With r2SCAN+rVV10, we obtain for Ti₃PdNi₂ in P4/mmm a volume per atom of 13.9 Å³/atom.
Calculations on CGeSi3 in Imm2 with PET-MAD-S 1.6 (machine-learned potential) yield a volume per atom of 15.9 Å³/atom.
Calculations on Zn4Se3Te in I-42m with r2SCAN yield a volume per atom of 23.9 Å³/atom.
Calculations on Ba₈Ag₂AsP in C2/m with PET-MAD-S 1.6 (machine-learned potential) yield a volume per atom of 50.5 Å³/atom.
With LDA, we obtain for Li₂BaAs₂ in I4/mmm a volume per atom of 20.6 Å³/atom.
Calculations on TaRu₃Si₂ in P4/mmm with r2SCAN yield a volume per atom of 13.4 Å³/atom.
Calculations on Cu2ZnGeS2Se2 in Pmn21 with SevenNet-l3i5 (machine-learned potential) yield a volume per atom of 20.8 Å³/atom.
Calculations on ZrPtSi₂ in Cmcm with MACE-MPA-0 (machine-learned potential) yield a volume per atom of 16.6 Å³/atom.
With PBEsol, we obtain for La4Ag2O in I4/mmm a volume per atom of 26.4 Å³/atom.
Calculations on Zr₂PdPt₃Si₄ in C222 with PBEsol yield a volume per atom of 15.7 Å³/atom.
Calculations on CrRuIrGa in F4̄3m with PBEsol (remark: not the ground state) yield a volume per atom of 13.3 Å³/atom.
Calculations on Os₃Pd₄ in C2/m with HSE06 yield a volume per atom of 14.3 Å³/atom.
Calculations on NaTaBr6 in C2/m with r2SCAN+D3(BJ) yield a volume per atom of 30.9 Å³/atom.
Calculations on La₆GaSn₂ in P6̄2m with r2SCAN yield a volume per atom of 32.4 Å³/atom.
With PET-OMAD-S (machine-learned potential), we obtain for SrPtAuSn2 in P4/nmm a volume per atom of 23.5 Å³/atom.
With SevenNet-0 (machine-learned potential), we obtain for Li₂TlAlS₄ in C2 a volume per atom of 22.5 Å³/atom.
With SevenNet-l3i5 (machine-learned potential), we obtain for LaRhPF in P4/nmm a volume per atom of 17.9 Å³/atom.
Calculations on TaZn3 in P63/mmc with r2SCAN yield a volume per atom of 14.7 Å³/atom.
Calculations on Pt3Au in Pmmm with r2SCAN+SOC yield a volume per atom of 15.8 Å³/atom.
With HSE06, we obtain for K2NaLiPbO4 in Cm a volume per atom of 15.2 Å³/atom.
Calculations on CdGa₄Sb₄S in Cm with SG4 yield a volume per atom of 27.7 Å³/atom.
Calculations on Cd4MnS4Se in I-4 with MACE-MPA-0 (machine-learned potential) yield a volume per atom of 26.1 Å³/atom.
Calculations on Pb₂SBr₂ in R3̄m with rev-vdW-DF2 (remark: doubtful: it relaxed to a cell whose proportions differ from the given one's by over 8%) yield a volume per atom of 31.6 Å³/atom.
With r2SCAN, we obtain for CaY3Bi4 in P2/c a volume per atom of 32.2 Å³/atom.